First-principles data

Task: estimate the PBEsol ΔSCF on r²SCAN+rVV10 geometries result for a B atom (in B2H5; bonded to 4 H and B) of reacted B2H6 (split into B2H5 (on Co and Si) and H (on Co)) on bare CoSi2(111), ending in a Si-Co-Si trilayer (coverage 0.91 per nm²) (remark: its lab check passed, but had no case like this; other products may be lower).
Answer: B 1s core-level binding energy relative to E$_F$ (calibrated against one experimental peak) 189.57 eV

Task: estimate the harmonic transition-state theory on rev-vdW-DF2 result for the elementary step SiHCl$_3$* + * → SiCl$_3$* + H* on Mo(321) (remark: this method missed its lab check on barriers; the path may rise further; it probably has a faster way to split; only an estimate, as no saddle converged; further bonds break past the saddle).
Answer: log10 k$_f$(200 °C) in s⁻¹ 10.1, log10 k$_f$(300 °C) in s⁻¹ 10.4, log10 k$_f$(400 °C) in s⁻¹ 10.7, base-10 logarithm of the per-site reverse rate constant in s⁻¹ at 300 °C and unit coverages -0.9 and log10 of the reactive sticking coefficient at 300 °C 0.0

Task: estimate the ωB97M-V//ωB97X-D3(BJ) result for gaseous MnCl(CO)3 (name: tricarbonylchloromanganese) (remark: not checked against measurements).
Answer: vertical electron affinity 1.58 eV and electron affinity E(optimized neutral) − E(optimized anion) 1.88 eV

Q: What does DD-PBE0 on HSE06 geometries give for Re on Ga's site in InGaZnO4 in P2/m (Ga and Zn ordered in rows, charge +3, spin 1/2, about Cs symmetry, nucleus: Re with 5 O at 1.79 to 2.08 Å, part of the defect and with the most spin) (remark: transition-metal guests' couplings missed their lab check; the orbital term is left out, and may be large)?
A: The axial ¹⁸⁷Re hyperfine coupling b (A∥ = a + 2b) is -228 MHz.